{"compound": "short-circuited Cr/PbZr₀.₅Ti₀.₅O₃/Cr heterostructure (tetragonal P4mm film, all layers (001)-oriented)", "system": "16 cation planes thick, ending in (Zr,Ti)O2 below and PbO above, ordered alloy, bcc Cr strained to fit the film, abrupt single-domain model, polarized toward the top interface, planes counted from the interface that the polarization points away from", "method": "r2SCAN+rVV10", "remark": "not checked against measurements", "mean cation Bader charge in cation plane 1 [e]": 2.33, "mean cation Bader charge in cation plane 2 [e]": 1.40, "mean cation Bader charge in cation plane 3 [e]": 2.45, "mean cation Bader charge in cation plane 4 [e]": 1.40, "mean cation Bader charge in cation plane 5 [e]": 2.46, "mean cation Bader charge in cation plane 6 [e]": 1.40}
{"compound": "wurtzite Al₀.₆₇Sc₀.₃₃N(0001) film sandwiched between two Mo(110) electrodes under short-circuit boundary conditions", "system": "8 cation planes thick, ordered alloy with zigzag chains of the rarer cation, bcc Mo strained to fit the film, abrupt single-domain model, polarized from bottom to top, with one N vacancy in the outermost layer at the top interface, one per 83 Å², neutral cell, planes counted from the interface that the polarization points away from", "method": "r2SCAN+rVV10", "remark": "not checked against measurements", "mean cation Bader charge in cation plane 1 [e]": 2.18, "mean cation Bader charge in cation plane 2 [e]": 2.23, "mean cation Bader charge in cation plane 3 [e]": 2.23, "mean cation Bader charge in cation plane 4 [e]": 2.23, "mean cation Bader charge in cation plane 5 [e]": 2.23, "mean cation Bader charge in cation plane 6 [e]": 2.22}
{"compound": "shorted capacitor of wurtzite AlN (0001) on Pt(111) and under Ti-ended TiN(111)", "system": "8 cation planes thick, fcc Pt and rock-salt TiN strained to fit the film, abrupt single-domain model, polarized away from the top interface, planes counted from the interface that the polarization points away from", "method": "r2SCAN+rVV10", "remark": "not checked against measurements", "mean cation Bader charge in cation plane 1 [e]": 2.39, "mean cation Bader charge in cation plane 2 [e]": 2.40, "mean cation Bader charge in cation plane 3 [e]": 2.40, "mean cation Bader charge in cation plane 4 [e]": 2.40, "mean cation Bader charge in cation plane 5 [e]": 2.40, "mean cation Bader charge in cation plane 6 [e]": 2.40}
{"compound": "w-Ga₀.₆₇Sc₀.₃₃N(0001) parallel-plate capacitor (CoAl(110) plates, shorted, V = 0)", "system": "8 cation planes, zigzag-chain ordered alloy of the minority cation, CsCl-type CoAl clamped to the film's in-plane lattice parameter, abrupt single-domain supercell, planes numbered from the interface facing the tail of P", "method": "r2SCAN+rVV10", "remark": "not checked against measurements; the electrode is strained by up to 6.6%", "mean cation Bader charge in cation plane 1 [e]": 1.64, "mean cation Bader charge in cation plane 2 [e]": 1.69, "mean cation Bader charge in cation plane 3 [e]": 1.69, "mean cation Bader charge in cation plane 4 [e]": 1.70, "mean cation Bader charge in cation plane 5 [e]": 1.70, "mean cation Bader charge in cation plane 6 [e]": 1.69}
{"compound": "wurtzite Ga₀.₆₇Sc₀.₃₃N(0001) film sandwiched between two Au(111) electrodes under short-circuit boundary conditions", "system": "fcc gold constrained to the film's in-plane cell, ordered alloy 8 cationic layers thick with minority cations along zigzag chains, one domain, sharp interfaces, polarization directed away from the electrode next to the first layer", "method": "r2SCAN+rVV10", "remark": "not checked against measurements", "mean cation Bader charge in cation plane 1 [e]": 1.70, "mean cation Bader charge in cation plane 2 [e]": 1.70, "mean cation Bader charge in cation plane 3 [e]": 1.70, "mean cation Bader charge in cation plane 4 [e]": 1.70, "mean cation Bader charge in cation plane 5 [e]": 1.70, "mean cation Bader charge in cation plane 6 [e]": 1.70}
{"compound": "capacitor stack at 0 V (film: wurtzite AlN (0001), both electrodes: Ru (0001))", "system": "8 cation planes thick, hcp Ru strained to fit the film, abrupt single-domain model, with 1/3 N added for each outermost cation at its top interface, polarized toward the top interface, planes counted from the interface that the polarization points away from", "method": "r2SCAN+rVV10", "remark": "not checked against measurements", "mean cation Bader charge in cation plane 1 [e]": 2.39, "mean cation Bader charge in cation plane 2 [e]": 2.40, "mean cation Bader charge in cation plane 3 [e]": 2.40, "mean cation Bader charge in cation plane 4 [e]": 2.40, "mean cation Bader charge in cation plane 5 [e]": 2.40, "mean cation Bader charge in cation plane 6 [e]": 2.40}
{"compound": "shorted metal-ferroelectric-metal structure of Pca2_1 ZrO₂(111) with Ru(0001) as top and bottom electrodes", "system": "6 cation planes thick, hcp Ru strained to fit the film, abrupt single-domain model, polarization counted from cubic fluorite, with 1/2 F added for each outermost cation at its top interface, polarized away from the top interface, planes counted from the interface that the polarization points away from", "method": "r2SCAN+rVV10", "remark": "not checked against measurements", "mean cation Bader charge in cation plane 1 [e]": 2.68, "mean cation Bader charge in cation plane 2 [e]": 2.68, "mean cation Bader charge in cation plane 3 [e]": 2.68, "mean cation Bader charge in cation plane 4 [e]": 2.68, "mean cation Bader charge in cation plane 5 [e]": 2.68, "mean cation Bader charge in cation plane 6 [e]": 2.52}
{"compound": "shorted metal-ferroelectric-metal structure of Pca2_1 Hf₀.₅Zr₀.₅O₂(001) with Cr(110) as top and bottom electrodes", "system": "8 cation planes thick, ordered alloy, bcc Cr strained to fit the film, abrupt single-domain model, polarization counted from cubic fluorite, polarized from bottom to top, with one O moved from the film's outermost layer into the electrode at the top interface, one per 79 Å², neutral cell, planes counted from the interface that the polarization points away from", "method": "r2SCAN+rVV10", "remark": "not checked against measurements; the electrode is strained by up to 5.4%", "mean cation Bader charge in cation plane 1 [e]": 2.44, "mean cation Bader charge in cation plane 2 [e]": 2.67, "mean cation Bader charge in cation plane 3 [e]": 2.67, "mean cation Bader charge in cation plane 4 [e]": 2.67, "mean cation Bader charge in cation plane 5 [e]": 2.67, "mean cation Bader charge in cation plane 6 [e]": 2.67}
{"compound": "short-circuited Pt/BaTiO₃/Pt heterostructure (tetragonal P4mm film, all layers (001)-oriented)", "system": "25 cation layers with BaO termination, fcc Pt coherently strained to the film in-plane, ideal abrupt interfaces, single domain, plane 1 at the tail-end interface of P", "method": "r2SCAN+rVV10", "remark": "not checked against measurements", "mean cation Bader charge in cation plane 1 [e]": 1.50, "mean cation Bader charge in cation plane 2 [e]": 2.27, "mean cation Bader charge in cation plane 3 [e]": 1.57, "mean cation Bader charge in cation plane 4 [e]": 2.28, "mean cation Bader charge in cation plane 5 [e]": 1.56, "mean cation Bader charge in cation plane 6 [e]": 2.28}
{"compound": "tetragonal P4mm KNbO₃(001) slab between two TiN(001) contacts held at the same potential", "system": "17 cation planes thick, ending in KO, rock-salt TiN strained to fit the film, started as one domain, polarity named as it started, planes counted from the interface that the polarization points away from", "method": "r2SCAN+rVV10", "remark": "not checked against measurements; the electrode is strained by up to 6.0%; the film split into two opposed domains, so its polarization and field are only means", "mean cation Bader charge in cation plane 1 [e]": 0.80, "mean cation Bader charge in cation plane 2 [e]": 2.77, "mean cation Bader charge in cation plane 3 [e]": 0.83, "mean cation Bader charge in cation plane 4 [e]": 2.82, "mean cation Bader charge in cation plane 5 [e]": 0.83, "mean cation Bader charge in cation plane 6 [e]": 2.82}
{"compound": "shorted metal-ferroelectric-metal structure of Pca2_1 Hf₀.₅Zr₀.₅O₂(001) with Mo(110) as top and bottom electrodes", "system": "8 cation planes thick, ordered alloy, bcc Mo strained to fit the film, abrupt single-domain model, polarization counted from cubic fluorite, with Hf in place of all the outermost cations at its top interface, polarized toward the top interface, planes counted from the interface that the polarization points away from", "method": "r2SCAN+rVV10", "remark": "not checked against measurements", "mean cation Bader charge in cation plane 1 [e]": 2.45, "mean cation Bader charge in cation plane 2 [e]": 2.67, "mean cation Bader charge in cation plane 3 [e]": 2.67, "mean cation Bader charge in cation plane 4 [e]": 2.67, "mean cation Bader charge in cation plane 5 [e]": 2.67, "mean cation Bader charge in cation plane 6 [e]": 2.67}
{"compound": "shorted metal-ferroelectric-metal structure of Pca2_1 Hf₀.₅Zr₀.₅O₂(001) with W(110) as top and bottom electrodes", "system": "8 cation planes thick, ordered alloy, bcc W strained to fit the film, abrupt single-domain model, polarization counted from cubic fluorite, with Sc in place of all the outermost cations and 1/2 O removed for each outermost cation at its top interface, polarized toward the top interface, planes counted from the interface that the polarization points away from", "method": "r2SCAN+rVV10", "remark": "not checked against measurements; the film became distorted at an interface", "mean cation Bader charge in cation plane 1 [e]": 2.42, "mean cation Bader charge in cation plane 2 [e]": 2.67, "mean cation Bader charge in cation plane 3 [e]": 2.67, "mean cation Bader charge in cation plane 4 [e]": 2.67, "mean cation Bader charge in cation plane 5 [e]": 2.67, "mean cation Bader charge in cation plane 6 [e]": 2.67}
{"compound": "wurtzite AlN(0001) film sandwiched between two Al(111) electrodes under short-circuit boundary conditions", "system": "12 cation layers, mismatch taken up by straining the fcc Al, abrupt interfaces, no domain walls, layers counted from the electrode the polarization points away from", "method": "r2SCAN+rVV10", "remark": "not checked against measurements; an electrode reconstructed", "mean cation Bader charge in cation plane 1 [e]": 2.40, "mean cation Bader charge in cation plane 2 [e]": 2.40, "mean cation Bader charge in cation plane 3 [e]": 2.40, "mean cation Bader charge in cation plane 4 [e]": 2.40, "mean cation Bader charge in cation plane 5 [e]": 2.40, "mean cation Bader charge in cation plane 6 [e]": 2.40}
{"compound": "Rh(111)/Pca2_1-Hf₀.₅Zr₀.₅O₂(111)/Rh(111) junction in short circuit", "system": "6 cation planes thick, ordered alloy, fcc Rh strained to fit the film, abrupt single-domain model, polarization counted from cubic fluorite, polarized from bottom to top, with one O vacancy just under cation plane 6 from the bottom (by its place in the cubic fluorite), on a site that is fourfold in the bulk, one per 45 Å², neutral cell, planes counted from the interface that the polarization points away from", "method": "r2SCAN+rVV10", "remark": "not checked against measurements", "mean cation Bader charge in cation plane 1 [e]": 2.59, "mean cation Bader charge in cation plane 2 [e]": 2.67, "mean cation Bader charge in cation plane 3 [e]": 2.67, "mean cation Bader charge in cation plane 4 [e]": 2.67, "mean cation Bader charge in cation plane 5 [e]": 2.66, "mean cation Bader charge in cation plane 6 [e]": 2.40}
{"compound": "shorted metal-ferroelectric-metal structure of Pca2_1 ZrO₂(001) with Mo(110) as top and bottom electrodes", "system": "8 cation planes thick, bcc Mo strained to fit the film, abrupt single-domain model, polarization counted from cubic fluorite, with 1/2 N added for each outermost cation at its top interface, polarized away from the top interface, planes counted from the interface that the polarization points away from", "method": "r2SCAN+rVV10", "remark": "not checked against measurements", "mean cation Bader charge in cation plane 1 [e]": 2.56, "mean cation Bader charge in cation plane 2 [e]": 2.68, "mean cation Bader charge in cation plane 3 [e]": 2.68, "mean cation Bader charge in cation plane 4 [e]": 2.68, "mean cation Bader charge in cation plane 5 [e]": 2.68, "mean cation Bader charge in cation plane 6 [e]": 2.68}